DFT results

* Ru(0001), with a quarter layer of O in hcp hollows (2×2), reaction Ru(dmbd)(CO)3 → C9H9O3Ru* + H* (by C-H scission, on the surface's metal atoms; Ru(dmbd)(CO)3 = tricarbonyl(2,3-dimethylbutadiene)ruthenium), 1.01 nm² cell: r2SCAN+rVV10 (remark: not checked against measurements) ΔE_rxn (separated reactants → adsorbed products) -2.38 eV
* reaction Mo(EtCp)2* → Mo(EtCp)* + (EtCp)* on Mo(110): optB88-vdW//rev-vdW-DF2 (remark: this method puts whole depositions too far uphill) reaction energy for separately adsorbed reactants and products 0.08 eV